Computed values

BaHf15O31 in No. 1; r2SCAN; bulk modulus B: 184 GPa